## m-hafnium(IV) oxide, Lu(Hf)-Ta(Hf) complex, charge -1, spin 1/2, about C1 symmetry, nucleus: Lu with 7 O at 2.15 to 2.35 Å, part of the defect, 3.3 Å from the atom with the most spin
PBEsol on HSE06 geometries results
remark: the isotropic part lacks core polarization
Fermi contact hyperfine coupling of ¹⁷⁵Lu: 8.46 MHz
anisotropic ¹⁷⁵Lu hyperfine constant b (A∥ = a + 2b): 0.73 MHz